Calculated properties

Within PBE, MgCu4S5 in R3m, no. 160 is found to have a formation energy of -0.38 eV/atom.